monoclinic cobalt(IV) oxide (space group C2/m), double counting: fixed, bands: pbesol, kelvin: 600 by PBEsol+DMFT at 600 K with a fixed double counting, paramagnetic -> correlation-induced mass enhancement calculated with DMFT 1.74, linear specific-heat coefficient γ (DMFT, per f.u.) 18.1 mJ/(mol K²), largest long-lived local moment of the paramagnet along a single axis from dynamical mean-field theory 0.57 μB, largest equal-time local moment ⟨m_z²⟩^(1/2) from dynamical mean-field theory (DMFT) 1.54 μB
tetragonal HfTaN (space group P4/nmm) by r2SCAN+DMFT at 600 K, paramagnetic -> correlation-induced mass enhancement calculated with DMFT 1.04, linear specific-heat coefficient γ (DMFT, per f.u.) 3.2 mJ/(mol K²), instantaneous local moment from dynamical mean-field theory 1.649 μB, long-time μ_loc (DMFT) 0.10 μB, DMFT gap in the paramagnetic phase 0.0 eV
monoclinic ScTi5N6 (space group C2/m) by r2SCAN+DMFT at 600 K, paramagnetic -> correlation-induced mass enhancement calculated with DMFT 1.18, linear specific-heat coefficient γ (DMFT, per f.u.) 11.6 mJ/(mol K²), instantaneous local moment from dynamical mean-field theory 1.414 μB, long-time μ_loc (DMFT) 0.08 μB, DMFT gap in the paramagnetic phase 0.0 eV
Bi3Ir3O11 (space group Pn-3) by r2SCAN+DMFT at 600 K, paramagnetic -> correlation-induced mass enhancement calculated with DMFT 1.39, largest equal-time local moment ⟨m_z²⟩^(1/2) from dynamical mean-field theory (DMFT) 1.39 μB, largest long-lived local moment of the paramagnet along a single axis from dynamical mean-field theory 0.31 μB, DMFT gap in the paramagnetic phase 0.0 eV
perovskite CaNbO3 by PBEsol+DMFT at 600 K, paramagnetic -> correlation-induced mass enhancement calculated with DMFT 1.36, linear specific-heat coefficient γ (DMFT, per f.u.) 7.5 mJ/(mol K²), largest equal-time local moment ⟨m_z²⟩^(1/2) from dynamical mean-field theory (DMFT) 1.50 μB, largest long-lived local moment of the paramagnet along a single axis from dynamical mean-field theory 0.28 μB, DMFT gap in the paramagnetic phase 0.0 eV
trigonal BiCo2O6 (space group P-31m) by PBEsol+DMFT at 600 K, paramagnetic -> correlation-induced mass enhancement calculated with DMFT 1.69, linear specific-heat coefficient γ (DMFT, per f.u.) 47.5 mJ/(mol K²), instantaneous local moment from dynamical mean-field theory 1.456 μB, long-time μ_loc (DMFT) 0.49 μB, DMFT gap in the paramagnetic phase 0.0 eV
tetragonal Ba2IrN2 (space group I4/mmm) by r2SCAN+DMFT at 600 K, paramagnetic -> correlation-induced mass enhancement calculated with DMFT 1.22, linear specific-heat coefficient γ (DMFT, per f.u.) 15.8 mJ/(mol K²), instantaneous local moment from dynamical mean-field theory 1.27 μB, long-time μ_loc (DMFT) 0.29 μB, DMFT gap in the paramagnetic phase 0.0 eV
tetragonal Sr4Nb3O10 (space group I4/mmm) by PBEsol+DMFT at 600 K, paramagnetic -> correlation-induced mass enhancement calculated with DMFT 1.26, linear specific-heat coefficient γ (DMFT, per f.u.) 15.3 mJ/(mol K²), largest equal-time local moment ⟨m_z²⟩^(1/2) from dynamical mean-field theory (DMFT) 1.50 μB, largest long-lived local moment of the paramagnet along a single axis from dynamical mean-field theory 0.26 μB, DMFT gap in the paramagnetic phase 0.0 eV
monoclinic BiIrO4 (space group P21/c) by r2SCAN+DMFT at 600 K, paramagnetic -> correlation-induced mass enhancement calculated with DMFT 1.32, linear specific-heat coefficient γ (DMFT, per f.u.) 13.3 mJ/(mol K²), largest equal-time local moment ⟨m_z²⟩^(1/2) from dynamical mean-field theory (DMFT) 1.48 μB, largest long-lived local moment of the paramagnet along a single axis from dynamical mean-field theory 0.34 μB, DMFT gap in the paramagnetic phase 0.0 eV
ScTi2N3 (space group Immm) by r2SCAN+DMFT at 600 K, paramagnetic -> correlation-induced mass enhancement calculated with DMFT 1.17, instantaneous local moment from dynamical mean-field theory 1.391 μB, long-time μ_loc (DMFT) 0.08 μB, DMFT gap in the paramagnetic phase 0.0 eV
trigonal Ti6ON2 (space group P-31m) by r2SCAN+DMFT at 600 K, paramagnetic -> correlation-induced mass enhancement calculated with DMFT 1.16, linear specific-heat coefficient γ (DMFT, per f.u.) 13.5 mJ/(mol K²), instantaneous local moment from dynamical mean-field theory 1.525 μB, long-time μ_loc (DMFT) 0.09 μB, DMFT gap in the paramagnetic phase 0.0 eV
orthorhombic Sc3TaN4 (space group Cmmm) by PBEsol+DMFT at 600 K, paramagnetic -> correlation-induced mass enhancement calculated with DMFT 1.03, linear specific-heat coefficient γ (DMFT, per f.u.) 4.3 mJ/(mol K²), instantaneous local moment from dynamical mean-field theory 1.514 μB, long-time μ_loc (DMFT) 0.07 μB, DMFT gap in the paramagnetic phase 0.0 eV
hexagonal GaTi3N2 (space group P63/mmc) by PBEsol+DMFT at 600 K, paramagnetic -> correlation-induced mass enhancement calculated with DMFT 1.20, linear specific-heat coefficient γ (DMFT, per f.u.) 12.7 mJ/(mol K²), instantaneous local moment from dynamical mean-field theory 1.529 μB, long-time μ_loc (DMFT) 0.15 μB, DMFT gap in the paramagnetic phase 0.0 eV
orthorhombic BaCrN2 (space group Cmce) by r2SCAN+DMFT at 600 K, paramagnetic -> correlation-induced mass enhancement calculated with DMFT 1.26, linear specific-heat coefficient γ (DMFT, per f.u.) 1.8 mJ/(mol K²), instantaneous local moment from dynamical mean-field theory 1.789 μB, long-time μ_loc (DMFT) 0.21 μB, DMFT gap in the paramagnetic phase 0.0 eV
rhombohedral V3N2 (space group R-3c) by r2SCAN+DMFT at 600 K, paramagnetic -> correlation-induced mass enhancement calculated with DMFT 1.28, linear specific-heat coefficient γ (DMFT, per f.u.) 9.8 mJ/(mol K²), instantaneous local moment from dynamical mean-field theory 1.755 μB, DMFT gap in the paramagnetic phase 0.0 eV
orthorhombic MgTi3N4 (space group Cmmm) by PBEsol+DMFT at 600 K, paramagnetic -> correlation-induced mass enhancement calculated with DMFT 1.18, linear specific-heat coefficient γ (DMFT, per f.u.) 6.8 mJ/(mol K²), instantaneous local moment from dynamical mean-field theory 1.401 μB, long-time μ_loc (DMFT) 0.09 μB, DMFT gap in the paramagnetic phase 0.0 eV
HfWN2 (space group Pnma) by PBEsol+DMFT at 600 K, paramagnetic -> correlation-induced mass enhancement calculated with DMFT 1.05, linear specific-heat coefficient γ (DMFT, per f.u.) 2.6 mJ/(mol K²), instantaneous local moment from dynamical mean-field theory 1.649 μB, long-time μ_loc (DMFT) 0.07 μB, DMFT gap in the paramagnetic phase 0.0 eV
trigonal GaIr2O6 (space group P321) by PBEsol+DMFT at 600 K, paramagnetic -> correlation-induced mass enhancement calculated with DMFT 1.46, linear specific-heat coefficient γ (DMFT, per f.u.) 30.9 mJ/(mol K²), largest equal-time local moment ⟨m_z²⟩^(1/2) from dynamical mean-field theory (DMFT) 1.48 μB, largest long-lived local moment of the paramagnet along a single axis from dynamical mean-field theory 0.50 μB, DMFT gap in the paramagnetic phase 0.0 eV
rhombohedral Nb3N2 (space group R-3c) by r2SCAN+DMFT at 600 K, paramagnetic -> correlation-induced mass enhancement calculated with DMFT 1.09, linear specific-heat coefficient γ (DMFT, per f.u.) 6.2 mJ/(mol K²), instantaneous local moment from dynamical mean-field theory 1.639 μB, long-time μ_loc (DMFT) 0.05 μB, DMFT gap in the paramagnetic phase 0.0 eV
tetragonal tungsten bronze Ba3Nb5O15 by PBEsol+DMFT at 600 K, paramagnetic -> correlation-induced mass enhancement calculated with DMFT 1.08, linear specific-heat coefficient γ (DMFT, per f.u.) 8.0 mJ/(mol K²), instantaneous local moment from dynamical mean-field theory 1.378 μB, long-time μ_loc (DMFT) 0.10 μB, DMFT gap in the paramagnetic phase 0.0 eV